Simulation summary

compound, method, remark, "charge-neutral formation energy, α-S reference [eV]", "E_form of the neutral defect, Mo-rich [eV]", "E_form of the neutral defect, S-rich [eV]"
a vacancy of S in free-standing monolayer MoS2 (2H) under 2% biaxial compression, rev-vdW-DF2, not checked against measurements, 2.50, 1.18, 2.50